Calculations on the reaction [Cd(CH2N5)(H2O)5]⁺ + CH2N5⁻ ⇌ [Cd(CH2N5)2(H2O)4] + H2O in water (ligand, in any protonation state: 5-aminotetrazolate) with LC-ωPBE-D3(BJ)/SMD//B3LYP-D4 with no outer waters (remark: the same calculation in ωB97M-V/SMD missed its lab check; the method's mean absolute error on like measurements is 10.4 log units) yield a log10 of the complex formation constant at 25 °C of 4.5.

With PBE0-D3(BJ)/SMD//B3LYP-D4 with no outer waters, we obtain for the aqueous equilibrium [Fe(H2O)6]³⁺ + C6H6NO6³⁻ ⇌ [Fe(C6H6NO6)(H2O)2] + 4 H2O (ligand, in any protonation state: nitrilotriacetate) (remark: the same calculation in ωB97M-V/SMD missed its lab check; the method's mean absolute error on like measurements is 10.0 log units) a log10 of the complex formation constant at 25 °C of 52.5.

With DLPNO-CCSD(T)/CBS//B3LYP-D4 plus ωB97M-V/SMD solvation with no outer waters, we obtain for the aqueous equilibrium [Au(HSO4)(OH)(H2O)2]⁺ + SO4²⁻ ⇌ [Au(SO4)2(H2O)2]⁻ + H2O (ligand, in any protonation state: sulfate) (remark: the same calculation in ωB97M-V/SMD missed its lab check; the method's mean absolute error on like measurements is 9.5 log units) a log10 of the complex formation constant at 25 °C of 19.4.

With DLPNO-CCSD(T)/CBS//B3LYP-D4 plus ωB97M-V/SMD solvation with no outer waters, we obtain for the aqueous equilibrium [Sc(H2O)7]³⁺ + Cl⁻ ⇌ [ScCl(H2O)5]²⁺ + 2 H2O (remark: the same calculation in ωB97M-V/SMD missed its lab check; the method's mean absolute error on like measurements is 9.5 log units) a log10 of the complex formation constant at 25 °C of 11.8.

Calculations on [Ru(H2O)6]²⁺ + Br⁻ = [RuBr(H2O)5]⁺ + H2O in aqueous solution with ωB97M-V/SMD//B3LYP-D4 with no outer waters (remark: this method missed its lab check; the method's mean absolute error on like measurements is 9.3 log units) yield a log10 of the complex formation constant at 25 °C of 8.3 and a standard Gibbs energy of reaction (ΔrG°) at 25 °C of -47.3 kJ/mol.

Calculations on the displacement of 3 H2O from [Ba(H2O)9]²⁺(aq) by C6H4O2²⁻(aq) to form [Ba(C6H4O2)(H2O)6](aq) (ligand, in any protonation state: catecholate) with LC-ωPBE-D3(BJ)/SMD//B3LYP-D4 with no outer waters (remark: the same calculation in ωB97M-V/SMD missed its lab check; the method's mean absolute error on like measurements is 10.4 log units) yield a log10 of the complex formation constant at 25 °C of 12.7.

Calculations on the ligand substitution reaction [Bi(C2H3N3)(H2O)7]³⁺ + C2H3N3 → [Bi(C2H3N3)2(H2O)6]³⁺ + H2O in water (ligand, in any protonation state: 1,2,4-triazole) with ωB97M-V/SMD//B3LYP-D4 with 12 explicit outer waters (remark: this method missed its lab check; the method's mean absolute error on like measurements is 2.5 log units) yield a log10 of the complex formation constant at 25 °C of 1.5 and a standard Gibbs energy of reaction (ΔrG°) at 25 °C of -8.5 kJ/mol.

With ωB97M-V/SMD//B3LYP-D4 with no outer waters, we obtain for the ligand substitution reaction [Ir(H2O)6]³⁺ + C3H4N2 → [Ir(C3H4N2)(H2O)5]³⁺ + H2O in water (ligand, in any protonation state: pyrazole) (remark: this method missed its lab check; the method's mean absolute error on like measurements is 9.3 log units) a log10 of the complex formation constant at 25 °C of 11.7 and a standard Gibbs energy of reaction (ΔrG°) at 25 °C of -66.6 kJ/mol.

Calculations on the aqueous equilibrium [Sn(H2O)5]²⁺ + I⁻ ⇌ [SnI(H2O)5]⁺ with PBE0-D3(BJ)/SMD//B3LYP-D4 with no outer waters (remark: the same calculation in ωB97M-V/SMD missed its lab check; the method's mean absolute error on like measurements is 10.0 log units; a structure keeps a stray imaginary mode) yield a log10 of the complex formation constant at 25 °C of 5.4.

With PBE0-D3(BJ)/SMD//B3LYP-D4 with no outer waters, we obtain for the addition of one C2H4NO2⁻ ligand to [Mn(C2H4NO2)(H2O)4]⁺ in water to form neutral [Mn(C2H4NO2)2(H2O)2] with loss of 2 H2O (ligand, in any protonation state: glycinate) (remark: the same calculation in ωB97M-V/SMD missed its lab check; the method's mean absolute error on like measurements is 10.0 log units) a log10 of the complex formation constant at 25 °C of 9.2.

Calculations on the displacement of 3 H2O from [Ge(H2O)4]²⁺(aq) by C6H4O2²⁻(aq) to form [Ge(C6H4O2)(H2O)](aq) (ligand, in any protonation state: catecholate) with r2SCAN-D4/SMD//B3LYP-D4 with 12 explicit outer waters (remark: the same calculation in ωB97M-V/SMD missed its lab check; the method's mean absolute error on like measurements is 2.9 log units) yield a log10 of the complex formation constant at 25 °C of 25.5.

With PBE0-D3(BJ)/SMD//B3LYP-D4 with no outer waters, we obtain for the aqueous equilibrium [Ce(H2O)8]³⁺ + C6H5O3⁻ ⇌ [Ce(C6H5O3)(H2O)6]²⁺ + 2 H2O (ligand, in any protonation state: maltolate) (remark: the same calculation in ωB97M-V/SMD missed its lab check; the method's mean absolute error on like measurements is 10.0 log units) a log10 of the complex formation constant at 25 °C of 15.1.

Calculations on ligand substitution in water (C4H5NO4²⁻ + [Ce(H2O)8]³⁺ ⇌ [Ce(C4H5NO4)(H2O)6]⁺ + 2 H2O) (ligand, in any protonation state: iminodiacetate) with r2SCAN-D4/SMD//B3LYP-D4 with no outer waters (remark: the same calculation in ωB97M-V/SMD missed its lab check; the method's mean absolute error on like measurements is 10.1 log units; a structure keeps a stray imaginary mode; Ce's f orbital was held fixed, which can move it by several kJ/mol) yield a log10 of the complex formation constant at 25 °C of 17.3.

Calculations on the aqueous equilibrium [Ce(H2O)8]³⁺ + C5H8NO2⁻ ⇌ [Ce(C5H8NO2)(H2O)7]²⁺ + H2O (ligand, in any protonation state: L-prolinate) with ωB97M-V/SMD//B3LYP-D4 with no outer waters (remark: this method missed its lab check; the method's mean absolute error on like measurements is 9.3 log units) yield a log10 of the complex formation constant at 25 °C of 8.0 and a standard Gibbs energy of reaction (ΔrG°) at 25 °C of -45.6 kJ/mol.

Calculations on the aqueous equilibrium [ZnI(H2O)5]⁺ + I⁻ ⇌ [ZnI2(H2O)2] + 3 H2O with ωB97M-V/C-PCM//B3LYP-D4 with no outer waters (remark: the same calculation in ωB97M-V/SMD missed its lab check) yield a log10 of the complex formation constant at 25 °C of 3.2.

With PBE0-D3(BJ)/SMD//B3LYP-D4 with no outer waters, we obtain for the reaction [Cu(C6H5N3)(H2O)2]⁺ + C6H5N3 ⇌ [Cu(C6H5N3)2(H2O)]⁺ + H2O in aqueous solution (ligand, in any protonation state: benzotriazole) (remark: the same calculation in ωB97M-V/SMD missed its lab check; the method's mean absolute error on like measurements is 10.0 log units) a log10 of the complex formation constant at 25 °C of 2.9.

With r2SCAN-D4/SMD//B3LYP-D4 with 12 explicit outer waters, we obtain for the ligand substitution reaction [Au(C3H4N2)(H2O)3]³⁺ + C3H4N2 → [Au(C3H4N2)2(H2O)2]³⁺ + H2O in water (ligand, in any protonation state: imidazole) (remark: the same calculation in ωB97M-V/SMD missed its lab check; the method's mean absolute error on like measurements is 2.9 log units) a log10 of the complex formation constant at 25 °C of 8.5.

Calculations on the aqueous equilibrium [Ge(H2O)4]²⁺ + C6H5O7³⁻ ⇌ [Ge(C6H5O7)]⁻ + 4 H2O (ligand, in any protonation state: citrate) with ωB97M-V/SMD//B3LYP-D4 with no outer waters (remark: this method missed its lab check; the method's mean absolute error on like measurements is 9.3 log units) yield a log10 of the complex formation constant at 25 °C of 42.8 and a standard Gibbs energy of reaction (ΔrG°) at 25 °C of -244.5 kJ/mol.

With r2SCAN-D4/SMD//B3LYP-D4 with 12 explicit outer waters, we obtain for [Fe(H2O)6]²⁺ + I⁻ = [FeI(H2O)5]⁺ + H2O in aqueous solution (remark: the same calculation in ωB97M-V/SMD missed its lab check; the method's mean absolute error on like measurements is 2.9 log units) a log10 of the complex formation constant at 25 °C of -0.8.

With ωB97M-V/SMD//B3LYP-D4 with no outer waters, we obtain for the complex formation equilibrium NH2OH + [Cu(NH2OH)2(H2O)4]²⁺ ⇌ [Cu(NH2OH)3(H2O)3]²⁺ + H2O in aqueous medium (ligand, in any protonation state: hydroxylamine) (remark: this method missed its lab check; the method's mean absolute error on like measurements is 9.3 log units) a log10 of the complex formation constant at 25 °C of 2.5 and a standard Gibbs energy of reaction (ΔrG°) at 25 °C of -14.3 kJ/mol.

Calculations on the complexation equilibrium [Pd(C3H2O4)(H2O)2](aq) + C3H2O4²⁻(aq) ⇌ [Pd(C3H2O4)2]²⁻(aq) + 2 H2O (ligand, in any protonation state: malonate) with PBE0-D3(BJ)/SMD//B3LYP-D4 with 12 explicit outer waters (remark: the same calculation in ωB97M-V/SMD missed its lab check; the method's mean absolute error on like measurements is 3.3 log units) yield a log10 of the complex formation constant at 25 °C of 5.8.

With PBE0-D3(BJ)/SMD//B3LYP-D4 with no outer waters, we obtain for the aqueous equilibrium [Ni(C2H3O2)2(H2O)3] + C2H3O2⁻ ⇌ [Ni(C2H3O2)3(H2O)3]⁻ (ligand, in any protonation state: acetate) (remark: the same calculation in ωB97M-V/SMD missed its lab check; the method's mean absolute error on like measurements is 10.0 log units) a log10 of the complex formation constant at 25 °C of 4.1.

Calculations on the aqueous equilibrium [Pb(C3H4N2)(H2O)4]²⁺ + C3H4N2 ⇌ [Pb(C3H4N2)2(H2O)4]²⁺ (ligand, in any protonation state: pyrazole) with ωB97M-V/SMD//B3LYP-D4 with no outer waters (remark: this method missed its lab check; the method's mean absolute error on like measurements is 9.3 log units) yield a log10 of the complex formation constant at 25 °C of -0.8 and a standard Gibbs energy of reaction (ΔrG°) at 25 °C of 4.8 kJ/mol.

Calculations on the aqueous equilibrium [Cu(NO3)2(H2O)2]⁻ + NO3⁻ ⇌ [Cu(NO3)3]²⁻ + 2 H2O (ligand, in any protonation state: nitrate) with ωB97M-V/C-PCM//B3LYP-D4 with no outer waters (remark: the same calculation in ωB97M-V/SMD missed its lab check) yield a log10 of the complex formation constant at 25 °C of 0.3.